First-principles data

Crystal & Functional & Remark & d$_{min}$(adatom–Ta) at the lowest-energy adsorption site [Å] & Adatom height at the lowest-energy site, relative to the outermost atom of the clean surface [Å] & q$_{Bader}$ at the most stable adsorption site [e] & Magnitude of the Hirshfeld atomic spin population N↑ − N↓ of the adatom at the minimum-energy site [Bohr magnetons] \\
\hline
a single Co adatom on Ta(110) under 1.5% of biaxial tension & r2SCAN+rVV10 & functionals disagree on its spin & 2.45 & 1.66 & -0.60 & 1.70 \\